Calculated properties

At the r2SCAN level, NiBeP (nickel beryllium phosphide) in F-43m, no. 216 shows a ρ of 4.87 g/cm^3, an energy above the convex hull of competing phases of 8 meV per atom, a cohesion energy of 4.39 eV atom⁻¹ and a density of states at the Fermi level of 0.32 per eV per atom.
According to phonons at Γ and the response to a field (r²SCAN), AuAlGeSe4 in I-4 (temperature: 600, bands: hse06, carriers: holes, doping: 19) has a zero-frequency dielectric constant ε(0) given to AMSET of 12.2 and a ħω_po of 15 meV.
At the r2SCAN level, SnAlAsO6 (11-20) in P312, no. 149 shows an ionisation energy of 8.06 eV.
According to MPB, on r²SCAN with the gap of HSE06, γ-BiB3O6 has a shortest wavelength with anomalous dispersion in a waveguide of 582 nm.
At the r2SCAN level, Sr2Bi2O5 (strontium bismuth oxide) in Pnma, no. 62 shows a ρ of 6.55 g/cm^3, an energy above the convex hull of competing phases of -26 meV per atom and a cohesion energy of 4.61 eV atom⁻¹. Experimentally, Sr2Bi2O5 (phase not stated) has a density of 6.628 g/cm³ (from XRD lattice parameters).
According to Boltzmann equation in r²SCAN, with S's mass set to 79, tetragonal PtS (temperature: 300, mass of: S, mass: 79.0) has a relative coherence contribution to the lattice thermal conductivity at 300 K (BTE, r2SCAN, one element's mass changed) of 0.13 %, a four-phonon scattering fraction for heat-carrying modes at 300 K from the Boltzmann transport equation with r2SCAN and an altered atomic mass for one element of 7.5 %, a mean free path above which phonons carry half of the heat at 300 K (Boltzmann transport equation, r²SCAN, altered mass for one element) of 224.6 nm, a κ_ph,a (300 K, r2SCAN BTE, modified mass for one atomic species) of 53.67 W/m-K, a b-axis lattice thermal conductivity at 300 K (BTE, r2SCAN) with the atomic mass of one element changed of 53.67 W/m-K and a κ_L along c at 300 K (r2SCAN BTE, mass of one atomic species changed) of 51.01 W/m-K.
According to r2SCAN, Sc2MgC4 in P2/m has an average volume per atom of 12.2 Å^3/atom.
According to r2SCAN, the (121) surface of Mg2GaSbN4 in I-4 (remark: may be polar) has a surface energy per unit area of 1.90 J m-2.
At the r²SCAN+rVV10, from the Fermi surface level, intermetallic In5Bi3 in I4/mcm, no. 140 shows an average Drude plasma frequency of 4.13 eV.
According to r2SCAN, YGe2 (yttrium germanide) in Cmcm, no. 63 has an average volume per atom of 21.5 Å^3/atom.
According to r2SCAN, HfDy16CaSe7S20 in Cm, no. 8 (remark: 4f levels left out) has a computed minimum direct band gap of 0.69 eV.
At the r2SCAN level, AlMoO3 (aluminum molybdenum oxide) in P-31m, no. 162 shows a magnetic moment per atom of 0.00 μB/atom.